| Compound | Symmetry | Case | Functional | Remark | Result |
|---|---|---|---|---|---|
| theta-aluminum oxide | - | oxygen-site fluorine, charge 0, spin 1/2, on the O site with 3 Al at a mean 1.79 Å, about Cs symmetry, nucleus: Al with 6 O at 1.84 to 2.01 Å, 3.23 Å from the atom with the most spin, mean of 2 alike | DFT-HSE06 | this charge is never the stable one; the isotropic part lacks core polarization | smallest-magnitude principal component of A(²⁷Al) 27.4 MHz; intermediate-magnitude principal value of the ²⁷Al hyperfine tensor 27.5 MHz; ²⁷Al principal hyperfine constant Aii (largest in magnitude) 31.6 MHz |
| beta-silicon nitride | - | silicon-site hafnium | DD-RSH-CAM | - | zero-phonon transition energy for hole capture by the q = -1 defect 5.42 eV; lattice relaxation energy for hole capture by the -1 charge state 1.07 eV; mean energy of the phonons coupled to hole capture by a centre of charge -1 91 meV; lower-bound Huang-Rhys factor for capture of a hole by the defect with charge -1 11.7; classical NMP hole-capture barrier (initial charge state -1) 4.44 eV; emission peak energy for radiative hole capture in charge state -1 4.35 eV |
| dissociative electron capture by gaseous Mo(PF3)4 to form the Mo(PF3)3⁻ anion and neutral PF3 | - | - | ωB97M-V//ωB97X-D3(BJ) | not checked against measurements | reaction threshold energy from thermochemistry at 0 K -0.24 eV |
| interstitial H in non-crystalline Ga-Zn oxide of metal ratio Ga:Zn = 2:1 | - | 168-atom model no. 3 | DFT-r2SCAN | a learned potential made the glass; not checked against measurements | ⟨E⟩ over all O sites minus E of the most stable configuration found, charge state +1 1.03 eV; spread (standard deviation) of the site energies over all O sites, charge state +1 0.44 eV |
| Ru(C2H5)* dissociation to Ru(C2H4)* + H* at the (0001) surface of ruthenium | - | - | harmonic transition-state theory on optB88-vdW//rev-vdW-DF2 | the same calculation in rev-vdW-DF2 missed its lab check on barriers; the barrier may be too low, as DFT didn't follow the whole path | log10 kf(200 °C) in s⁻¹ 11.5; log10 kf(300 °C) in s⁻¹ 11.8; log10 kf(400 °C) in s⁻¹ 11.9; log10 of the reverse reaction rate per site in s⁻¹ at unit coverages and 300 °C 10.0 |
| clean (110) surface of tungsten | - | reaction Hf(NMe2)4 → Hf(NMe2)3* + NMe2* (Hf(NMe2)4 = tetrakis(dimethylamido)hafnium) at a full inhibitor layer of butylphosphonic acid (bound by BuPO3H2 → PC4H10O3* + ½ H2; 5.4 per nm²), less one molecule per cell,, 1.48 nm² supercell, gas pressure 10 Pa | transition-state theory on r2SCAN+rVV10 | not checked against measurements; from a constrained structure, not a true saddle; the inhibitors move aside, over an unknown barrier; the reference layer relaxed to a lower form; with estimated vibrations | log10(A / s⁻¹) for the reaction from the adsorbed state at 250 °C 8.2; log10 k_fwd (k_fwd in s⁻¹, adsorbed reactant) at 250 °C -69.7 |
| amorphous In-Zn-O with In:Zn = 1:2 | - | Zn atom (bonded to 4 O; 2.58 Å from the defect) at interstitial H (charge +1; as a hydroxyl; nearest metals Zn at 2.4 Å, Zn at 2.6 Å, Zn at 2.6 Å, In at 2.7 Å and In at 2.8 Å) | DFT-r2SCAN | not checked against measurements; a learned potential made the glass; without the cell's charged background, about 0.2 eV higher per unit of positive charge; with the core hole its sign may differ | Zn 1s binding energy shift in the initial-state approximation, relative to the Zn mean in the pristine film 0.55 eV; initial-state contribution to the Zn 1s binding energy shift, referenced to the same atom with no defect present 0.08 eV |
| α-quartz SiO2 | P3221 | Mg on Si's site, net spin 1 μB at charge -1 and 0 μB at charge -2 | DFT-r2SCAN | such barriers missed their lab check, and real ones can be far lower | ΔEb for h⁺ capture (Marcus), initial charge state -2 1.16 eV |